Calculated properties

Crystal & Symmetry & Method & Remark & Heat of formation [eV/atom] \\
\hline
Cs3BS2O & Pm & MACE-MPA-0 (machine-learned potential) & - & -1.35 \\
monoclinic Sn₄Si₃Ge₃ & Cm & r²SCAN & - & 0.09 \\
B5N2P2As & I-4m2 & TPSS & doubtful: it includes the strain energy of another functional's geometry & -0.10 \\
HgZn3Se2Te2 & Cm & PBEsol+D3(BJ) & - & -0.34 \\
triclinic Zr₂TaNb₅S₁₂ & P1 & vdW-DF-C09 & doubtful: it includes the strain energy of another functional's geometry & -1.42 \\
tetragonal Cs₂SbO₃F & I4mm & SevenNet-0 (machine-learned potential) & - & -1.75 \\
orthorhombic RuPtAl₂ & Pmmm & HSE06 & - & -1.13 \\
KAgSe & P63/mmc & HSE06 & - & -0.81 \\
orthorhombic SnTi₃C₂Ge₂ & Pmm2 & SOGGA & - & 0.21 \\
CaAg2SiS3Se & P1 & r²SCAN & - & -0.93 \\
monoclinic HfZrSnS₆ & Cm & r²SCAN+rVV10+SOC & - & -1.41 \\
tetragonal Au₂AgIn & I4̄m2 & HSE06 & doubtful: it includes the strain energy of another functional's geometry & -0.16 \\
Sr2Ag6AlGa3 & P-6m2 & SCAN+rVV10 & - & -0.28 \\
cubic KVBr₆ & F4̄3m & HSE06 & - & -1.04 \\
MgYScNi2 & I-4m2 & mBEEF & doubtful: it includes the strain energy of another functional's geometry & -0.29 \\
monoclinic Pd₁₀ZnIn & C2/m & MACE-MPA-0 (machine-learned potential) & - & -0.26 \\
stannite Cu2CdSnS4 & I-42m & TPSS & doubtful: it includes the strain energy of another functional's geometry & -0.37 \\
Y3CuSi2Al3 & P-62m & PET-OMAD-S (machine-learned potential) & - & -0.70 \\
MgCdSe2 & P4/mmm & r²SCAN & - & -1.04 \\
rhombohedral BaZrP₂ & R3̄m & GGA-PBEsol & - & -1.20 \\
orthorhombic Ti₂PdSi₂ & Immm & RPA@r²SCAN & - & -0.70 \\
hexagonal MgNb₂B₆ & P6/mmm & GGA-PBEsol & - & -0.63 \\
monoclinic Cs₂MgPbSe₃S & Cm & r²SCAN & - & -1.07 \\
La2Hf2O7 & C2/m & GGA-PBEsol & - & -3.53 \\